Calculated properties

Be2WMoN4 (beryllium tungsten molybdenum nitride) [No. 31] by DFT (r2SCAN) → incompressibility 298 GPa
intermetallic Zr5Pt2In4 [No. 58] by DFT (r2SCAN) → incompressibility 119 GPa
YZr4N4 (yttrium zirconium nitride) [No. 87] by DFT (r2SCAN) → incompressibility 199 GPa
intermetallic La2Rh [No. 62] by DFT (r2SCAN) → incompressibility 46 GPa
La2NiAg2 [I4/mmm] by DFT (r2SCAN) → incompressibility 66 GPa
ScTiN2 [R-3m] by DFT (r2SCAN) → incompressibility 254 GPa
SrNiO2 [Pnma] by DFT (r2SCAN) → incompressibility 52 GPa
Mg2In2Se5 [R3m] by r2SCAN+rVV10 → incompressibility 44 GPa